## C13H22O [P-1]
r²SCAN+rVV10 shifted to the HSE06 gap results
onset of direct absorption at 1 per μm: 6.17 eV
calculated onset above band gap: 0.01 eV
onset of direct absorption at 10 per μm: 6.55 eV
direct absorption at 589 nm: 0.00 per μm
efficiency of an ideal solar cell 0.5 μm thick by direct absorption: 0.0 %

## YMgNi [P-62m]
r2SCAN meta-GGA results
permittivity at 633 nm (ε1): -6.8
permittivity at 633 nm (ε2): 20